Computed values

r²SCAN predicts that Bi7O8(SO4)3 [P1] has an E$_f$ of -1.41 eV per atom. r2SCAN+rVV10 gives LiIr [P6$_3$/mmc, no. 194] a volumetric mass density of 12.58 g/cc, an energy relative to competing phases of 25 meV per atom, an atomisation energy per atom of 4.81 eV per atom and a D(E$_F$) of 0.53 per eV per atom. r²SCAN gives La$_3$O$_3$(O$_2$)$_2$ [P2$_1$/m, no. 11] an E$_f$ of -2.77 eV per atom. r²SCAN predicts that Zn$_{19}$Hf$_{20}$N$_{40}$ [Cm, no. 8] has a cell volume per atom of 12.3 Å³/atom. r²SCAN gives the (11$\bar{2}$0) face of WO$_3$ [P6$_3$, no. 173] an IP of 8.46 eV. r²SCAN gives Sc$_4$Ti$_9$C$_{11}$ [C2/m, no. 12] a bulk modulus of 181 GPa. r2SCAN+U gives Ba3Mo2O9 [R-3c] a bulk modulus of 76 GPa. RPBE predicts that the (111) surface of Fe11B3 [Fm-3m] has a RPBE E$_{ads}$(N$_2$, molecular) of -0.36 eV. r2SCAN+U gives CuBe$_4$AlO$_6$ [R$\bar{3}$m, no. 166] a magnetization M of 0.00 μB per atom. r2SCAN+D4 predicts that BiGeSe$_2$I [R3m, no. 160] has a shear modulus of 15 GPa and a tensile modulus of 37 GPa. r2SCAN+rVV10 gives In4Sb2Te3 [Imm2] a cell volume per atom of 35.9 Å³/atom. the study of adsorption in HSE06+D4 (starting from r2SCAN's structures) gives the (105) face of ordered Ta$_{0.2}$Nb$_{0.8}$C [Immm, no. 71] an E$_{ads}$(H) from HSE06+D4 of 0.01 eV. r²SCAN predicts that PbLa6O4(PO4)4 [P-1] (remark: without LO-TO splitting) has a highest-frequency Γ mode without LO–TO splitting of 1090 cm^-1. r²SCAN gives Ni$_4$TiGe$_3$O$_{12}$ [R$\bar{3}$, no. 148] a magnetization M of 0.00 μB per atom. r2SCAN+U gives NiTh(BO3)2 [R-3] an E$_f$ of -2.84 eV per atom. r²SCAN gives Mn$_6$SnO$_8$ [Fm$\bar{3}$m, no. 225] an E$_f$ of -1.84 eV per atom. r²SCAN gives LiTa$_3$Os$_4$ [I4/mmm, no. 139] a bulk modulus of 269 GPa. r2SCAN+rVV10 gives Cs$_2$AgCrTe$_4$ [Fddd, no. 70] a volumetric mass density of 5.19 g/cc, an energy relative to competing phases of 140 meV per atom, an atomisation energy per atom of 2.91 eV per atom and a D(E$_F$) of 0.28 per eV per atom. r²SCAN predicts that Ni2Pt2H [R-3m] has an E$_f$ of -0.02 eV per atom. r2SCAN+U gives MnV$_2$O$_6$ [C2/c, no. 15] an E$_f$ of -2.33 eV per atom. Measurements on MnV2O6 (C2/m) find a formation enthalpy of -477.9 kcal/mol (powder, 298.15 K, from the elements, solution calorimetry). HSE06 predicts that LiTaO$_3$ [Pnna, no. 52] has a calculated smallest direct gap of 4.71 eV. Experiment gives LiTaO3 (R3c) a smallest direct gap of 4.9 eV (298 K). r²SCAN gives the (110) face of Sm$_3$Os$_4$Ge$_{13}$ [Pm$\bar{3}$n, no. 223] a work function φ of 4.25 eV. r2SCAN+rVV10 gives the (11$\bar{2}$) face of CsAgTe [P$\bar{1}$, no. 2] a surface energy γ of 0.29 J m-2. r²SCAN gives the (111) surface of PtCu2Ag5 [P4/mmm] a work function φ of 4.48 eV. r²SCAN gives Ba$_2$CdHfO$_5$ [Ima2, no. 46] a volumetric mass density of 7.12 g/cc, an energy relative to competing phases of 58 meV per atom and an atomisation energy per atom of 5.74 eV per atom. r²SCAN predicts that MgTi$_2$ON$_2$ [P4/nmm, no. 129] has a volumetric mass density of 4.79 g/cc, an energy relative to competing phases of 48 meV per atom, an atomisation energy per atom of 6.15 eV per atom and a D(E$_F$) of 0.32 per eV per atom. PBEsol predicts that the (001) face of CsSc$_3$Ru$_2$Sn [I4/mmm, no. 139] has a surface energy γ of 0.04 J m-2. HSE06 gives Sr2TiVO6 [I4/mmm] a calculated VBM–CBM gap of 1.89 eV. HSE06 gives monoclinic Ga2S3 [Cc] a calculated smallest direct gap of 3.06 eV, a volumetric mass density of 3.53 g/cc and an energy relative to competing phases of -24 meV per atom. When it is measured, the band gap is 3.4 eV and the density is 3.77 g/cm³ (monoclinic, wurtzite superstructure). r2SCAN+rVV10 predicts that Ba$_3$Zr$_2$S$_7$ [P4$_2$/mnm, no. 136] has a magnetization M of 0.00 μB per atom. rev-vdW-DF2 gives 3R-TaS2 [R3m] an elongation of the Wulff shape of 1, a flatness of the crystal's equilibrium form of 4.85, a fraction of the Wulff shape covered by the predominant {hkl} family of 51 %, a weighted surface energy of the Wulff shape of 0.43 J m-2, a formation energy E$_f$ of 5 nm NPs of -1.029 eV per atom and an equilibrium morphology sphericity of 0.64. r²SCAN gives ZnS [P6$_4$22, no. 181] a shallow-donor binding energy in the hydrogenic effective-mass approximation of 13.0 meV, a donor Bohr radius of 39.3 angstrom and an ε$_{static}$ (point-charge screening) of 14.0.